- gas-phase dissociative ionization e⁻ + Si(nPr)Cl → Si(nPr) + Cl⁺ + 2 e⁻: B2GP-PLYP-D3(BJ)//ωB97X-D3(BJ) (remark: not checked against measurements) thermochemical threshold at 0 K 17.36 eV
- the gas-phase ion-pair formation e⁻ + TiF3(OH) → TiF3⁺ + OH⁻ + e⁻: ωB97M-V//ωB97X-D3(BJ) (remark: not checked against measurements) thermochemical threshold at 0 K 12.19 eV
- the gas-phase dissociative ionization e⁻ + GaFCl → GaCl + F⁺ + 2 e⁻: CCSD(T)//ωB97X-D3(BJ) (remark: not checked against measurements) thermochemical threshold at 0 K 20.40 eV
- gas-phase dissociative ionization e⁻ + Zr(NH2)2(NMe2)2 → Zr(NH2)2(NMe2)⁺ + NMe2 + 2 e⁻: ωB97M-V//ωB97X-D3(BJ) (remark: not checked against measurements) thermochemical threshold at 0 K 9.23 eV
- process ZrF3Cl(g) + e⁻ → ZrF3(g) + Cl⁺(g) + 2e⁻: B2GP-PLYP-D3(BJ)//ωB97X-D3(BJ) (remark: not checked against measurements) thermochemical threshold at 0 K 17.98 eV
- dissociative attachment process e + TiCl3(NSi2H6) → Cl⁻ + TiCl2(NSi2H6) in the gas phase: PBE0-D3(BJ)//ωB97X-D3(BJ) (remark: not checked against measurements) thermochemical threshold at 0 K 0.50 eV
- the gas-phase dissociative electron attachment e⁻ + GeMe3(O2CH) → GeMe2(O2CH) + CH3⁻: B2GP-PLYP-D3(BJ)//ωB97X-D3(BJ) (remark: not checked against measurements) thermochemical threshold at 0 K 3.50 eV
- process HCNH(g) + e⁻ → HCN(g) + H⁺(g) + 2e⁻, parent molecule: iminomethyl radical: PBE0-D3(BJ)//ωB97X-D3(BJ) (remark: not checked against measurements) thermochemical threshold at 0 K 14.61 eV
- dissociative attachment process e + SbS2 → S⁻ + SbS in the gas phase: B2GP-PLYP-D3(BJ)//ωB97X-D3(BJ) (remark: not checked against measurements) thermochemical threshold at 0 K 0.42 eV
- gas-phase dissociative electron attachment e⁻ + MoCp2H2 → MoCpH2⁻ + Cp: ωB97M-V//ωB97X-D3(BJ) (remark: not checked against measurements; the double hybrid and the other functionals disagree) thermochemical threshold at 0 K 3.77 eV
- gas-phase electron-impact dissociative ionization WCl + e⁻ → W⁺ + Cl + 2e⁻: CCSD(T)//ωB97X-D3(BJ) (remark: not checked against measurements; includes a large, rough spin-orbit shift) thermochemical threshold at 0 K 11.78 eV
- dissociative attachment process e + SiH2BrI → I⁻ + SiH2Br in the gas phase: r2SCAN-D4//ωB97X-D3(BJ) (remark: not checked against measurements) thermochemical threshold at 0 K 0.02 eV
- gas-phase dissociative ionization e⁻ + AlMeF2 → AlMeF + F⁺ + 2 e⁻: PBE0-D3(BJ)//ωB97X-D3(BJ) (remark: not checked against measurements) thermochemical threshold at 0 K 23.97 eV
- electron-induced heterolytic cleavage SnHCl → SnCl⁺ + H⁻ in the gas phase: PBE0-D3(BJ)//ωB97X-D3(BJ) (remark: not checked against measurements) thermochemical threshold at 0 K 9.03 eV
- dissociative attachment process e + FeI2(CO)2 → I⁻ + FeI(CO)2 in the gas phase: PBE0-D3(BJ)//ωB97X-D3(BJ) (remark: not checked against measurements; a ground state's spin is unsure) thermochemical threshold at 0 K -0.90 eV
- electron-induced heterolytic cleavage AsClBr2 → AsClBr⁺ + Br⁻ in the gas phase: B2GP-PLYP-D3(BJ)//ωB97X-D3(BJ) (remark: not checked against measurements) thermochemical threshold at 0 K 7.78 eV